HSE06 gives O$_8$Ti$_3$Zr (010) in #65 (9.8 Å slab) a calculated E$_g$ of 3.1 eV.
r2SCAN+D3(BJ) predicts that As$_2$H$_5$O$_{10}$P in #2 has a calculated E$_g$ of 4.5 eV.
PBEsol predicts that AlGaInSb$_3$ (100) in #44 (4.4 Å slab) has a calculated E$_g$ of 0.9 eV.
HSE03 gives a sheet of Ga8Se5S3 a calculated E$_g$ of 2.6 eV.
PBE+D3(BJ) predicts that cobalt monoselenide (CoSe) in #129 has a calculated E$_g$ of 0.0 eV.
PBE gives Cd$_4$MgTe$_5$ in #44 a calculated E$_g$ of 0.9 eV.
PBEsol gives the (010) Ge4SSeTe2 surface in Cm (6.0 Å thick film) a calculated E$_g$ of 0.6 eV.
HSE06@PBE predicts that F$_2$H$_2$K$_2$Mg in #139 has a calculated E$_g$ of 6.0 eV.
As measured, bulk ZrAl3 (tetragonal, I4/mmm) has a band gap of 0 eV (a metal, no gap). MS2 predicts that tetragonal zirconium trialuminide (100) (6.0 Å slab) has a calculated E$_g$ of 0.0 eV.
HSE03 gives CdMg$_4$S$_5$ (100) in #119 (4.0 Å slab) a calculated E$_g$ of 3.7 eV.
In the lab, AgCl (Fm-3m) shows a band gap of 3.25 eV. PBEsol gives AgCl in P63mc a calculated E$_g$ of 1.0 eV.
WC predicts that CSi$_7$ (010) in #8 (3.6 Å slab) has a calculated E$_g$ of 0.7 eV.
revPBE gives Mg$_3$Te$_4$Zn in #215 a calculated E$_g$ of 1.9 eV.
HSE06 gives a sheet of InCl a calculated E$_g$ of 3.5 eV.
r2SCAN0 predicts that gamma-Ge3N4 in Fd-3m has a calculated E$_g$ of 4.4 eV.
LDA gives HfS$_4$Sn (110) in #74 (10.3 Å slab) a calculated E$_g$ of 1.1 eV.